Crystal	Symmetry	Theory	Magnetic moment per atom [μB per atom]
MgCu4As2	P42/mnm	DFT (PBEsol)	0.00
hexagonal platinum indium bismuth telluride (Pt₄InBi₂Te)	P6̄m2, no. 187	DFT (r2SCAN)	0.00
Al15Si4	I-43d	DFT (r2SCAN)	0.00
monoclinic niobium tungsten oxide (Nb₁₂WO₃₃)	C2, no. 5	hybrid DFT (HSE06)	0.00
rhombohedral Y₂Zn₁₇ intermetallic	R3̄m, no. 166	DFT (r2SCAN)	0.00
orthorhombic NaBi₂ intermetallic	Cmmm, no. 65	r2SCAN+rVV10	0.00
monoclinic GeTeCl₂	P2₁/m, no. 11	r2SCAN+rVV10	0.00
monoclinic Li₂Zn₄W₄SiO₁₆F₆	C2/m, no. 12	r2SCANh	0.00
Hf5IrBi2	I4/mcm	r2SCAN+rVV10	0.00
monoclinic barium manganese oxide (Ba₂MnO₃)	C2/c, no. 15	r2SCAN+U	0.00
rhombohedral CuBS	R3m, no. 160	r2SCAN+D4	0.00
tetragonal scandium niobium oxide (ScNbO₄)	I4̄m2, no. 119	hybrid DFT (HSE06)	0.00